First-principles data

According to WC, the silver telluride Ag₂Te (I4/mmm) (remark: doubtful: it includes the strain energy of another functional's geometry) has an energy relative to the P21/c structure of 72.15 meV/atom.
At the GGA-PBEsol level, rutile (TiO₂) shows an energy relative to the P21/c structure of -4.24 meV/atom.
According to r2SCAN+D3(BJ), trigonal Se has an energy relative to the P21/c structure of -18.34 meV/atom.
According to GGA-PBEsol, hexagonal WO₃ (P6/mmm) has an energy relative to the P21/c structure of 21.12 meV/atom.
According to MACE-MPA-0 (machine-learned potential), Ca₂GeO₄ (P3̄m1) has an energy relative to the P21/c structure of 150.0 meV/atom.
At the LDA level, cubic ZrO₂ (Fm3̄m) (remark: doubtful: it includes the strain energy of another functional's geometry) shows an energy relative to the P21/c structure of 30.55 meV/atom.
At the r²SCAN level, the zirconium selenide ZrSe₂ (P4₂/nmc) shows an energy relative to the P21/c structure of 184.2 meV/atom.
At the GGA-PBEsol level, NbNO (C2/m) shows an energy relative to the P21/c structure of 80.26 meV/atom.
According to PET-OMat-S (machine-learned potential), the zirconium sulfide ZrS₂ (P3̄m1) (remark: doubtful: it includes the strain energy of another functional's geometry) has an energy relative to the P21/c structure of -55.53 meV/atom.
At the PBE+D3(BJ) level, cubic HfO₂ (Fm3̄m) shows an energy relative to the P21/c structure of 74.32 meV/atom.
According to LDA, SbNbO₄ (P2₁/c) (initial space group P1̄) (remark: doubtful: it includes the strain energy of another functional's geometry) has an energy relative to the P21/c structure of -0.03 meV/atom.
At the PET-OMat-S (machine-learned potential) level, the titanium vanadium oxide TiVO₄ (I4̄m2) shows an energy relative to the P21/c structure of 7.59 meV/atom.
At the r²SCAN level, the technetium oxide TcO₂ (Fm3̄m) (remark: doubtful: it includes the strain energy of another functional's geometry) shows an energy relative to the P21/c structure of 332.2 meV/atom.
At the PBE+U level, groutite (HMnO₂) (input space group Pnma, No. 62) (remark: not the ground state; doubtful: it includes the strain energy of another functional's geometry) shows an energy relative to the P21/c structure of -0.59 meV/atom.